| formula | case | functional | remark | result |
|---|---|---|---|---|
| P substituting for Ti at the coincidence interface of C54 TiSi2(001) with Si-terminated 3C-SiC(111) | one solute atom per 0.59 nm², matched at 3:7 surface cells, rotated by 10.7°, SiC strained by 1.6% and 1%, with a the shortest axis and c the longest | r2SCAN meta-GGA | not checked against measurements; an idealized interface, with no sites tried inside the SiC; the two sides sheared, so it depends on the coverage; includes a transfer of charge that parted faces wouldn't have | free-surface segregation energy from a substitutional site in bulk TiSi2 (negative if bound) (solute on the SiC fracture surface) -5.02 eV |
| Al substituting for Ti at the coincidence interface of C54 TiSi2(001) with Ru(0001) | one solute atom per 0.79 nm², matched at 1:3 surface cells, rotated by 29.9°, Ru strained by 2% and 1.4%, with a the shortest axis and c the longest | r2SCAN meta-GGA | not checked against measurements; an idealized interface, with no sites tried inside the Ru; the conductor would break within itself first | free-surface segregation energy from a substitutional site in bulk TiSi2 (negative if bound) (solute on the Ru fracture surface) -2.36 eV |
| Cl substituting for Ti at the coincidence interface of C54 TiSi2(001) with Ti-terminated TiN(111) | one solute atom per 1.38 nm², matched at 7:19 surface cells, rotated by 4.2°, TiN strained by -3.1% and -3.6%, with a the shortest axis and c the longest | r2SCAN meta-GGA | not checked against measurements; an idealized interface, with no sites tried inside the TiN; the host has moments that may be an artifact; the interface was relaxed in a higher electronic state; the conductor would break within itself first | free-surface segregation energy from a substitutional site in bulk TiSi2 (negative if bound) (solute on the TiSi2 fracture surface) -6.97 eV |
| Al substituting for Ti at the coincidence interface of C54 TiSi2(001) with Ta-terminated WC-type TaN(0001) | one solute atom per 1.38 nm², matched at 7:19 surface cells, rotated by 4.2°, TaN strained by -1.2% and -1.8%, with a the shortest axis and c the longest | r2SCAN meta-GGA | not checked against measurements; an idealized interface, with no sites tried inside the TaN; the host has moments that may be an artifact; the conductor would break within itself first | free-surface segregation energy from a substitutional site in bulk TiSi2 (negative if bound) (solute on the TiSi2 fracture surface) -2.18 eV |
| Sb occupying an interfacial Si site in the coherent C54 TiSi$_2$(001)/O-terminated α-quartz SiO$_2$(0001) heterostructure | one solute atom per 0.59 nm², matched at 1:1 surface cells, rotated by 0.1°, SiO2 strained by -2.9% and -3.4%, with a the shortest axis and c the longest | r2SCAN meta-GGA | not checked against measurements; an idealized interface, with no sites tried inside the SiO2; the host has moments that may be an artifact; the conductor would break within itself first; the fracture surfaces are metastable; the bare oxygen-rich face may have a lower form | free-surface segregation energy from a substitutional site in bulk TiSi2 (negative if bound) (solute on the TiSi2 fracture surface) -1.98 eV |